Calculated properties

At the HSE06 level, triclinic RbAlBr3Cl3 [P1] shows a calculated band gap of 3.31 eV.

According to r2SCAN, rhombohedral P (phosphorus) [R-3m] has a calculated band gap of 3.17 eV. Experimentally, P (black phosphorus) has a band gap of 0.3 eV (layered).

At the LDA level, monoclinic InGa2BPN3 [Cm] shows a calculated band gap of 0.00 eV.

At the rev-vdW-DF2 level, orthorhombic CdHg2SSe2 [Cmc21] shows a calculated band gap of 0.00 eV.

According to RS-DDH, monoclinic BiSI (bismuth sulfide iodide) [C2/m] has a calculated band gap of 2.23 eV. As measured, BiSI (Pnma) has an optical gap of 1.58 eV (light polarised E perpendicular to c).

According to HSE06, monoclinic TaVPd10 [C2/m] has a calculated band gap of 0.00 eV.

According to MN12-SX, tetragonal Mg4SSe2Te [P-4m2] has a calculated band gap of 2.82 eV.

According to PBEsol, orthorhombic tin(II) sulfide [Pnma] ((001)-plane biaxial strain: -3%) has a calculated band gap of 0.41 eV. Experiment gives unstrained SnS (orthorhombic, Pnma) a band gap of 1.09 eV (300 K).

At the r2SCAN0 level, zinc-blende boron phosphide [F-43m] shows a calculated band gap of 2.77 eV. As measured, it has a band gap of 2.0 eV (zinc blende).

According to r2SCAN, LuO [P63/mmc] has a calculated band gap of 0.00 eV.

According to SCAN, Rh5CuAl4 [P4/mmm] has a calculated band gap of 0.00 eV.

According to TM, NbRu2Ge [Fm-3m] (on the lattice of HfRu2Ge) has a calculated band gap of 0.00 eV.

At the HISS level, orthorhombic Ta5Ru [Cmmm] (+3% axial strain in the [100] direction) shows a calculated band gap of 0.00 eV.

At the r2SCAN level, tetragonal FrTl2NbS4 [I-42m] shows a calculated band gap of 2.84 eV.

At the PBEsol level, orthorhombic SrMg2Ti2O7 [Imm2] (-3% axial strain in the [100] direction) shows a calculated band gap of 2.35 eV.

At the evGW@r2SCAN level, monoclinic Hf3SnS8 [P2] shows a calculated band gap of 1.23 eV.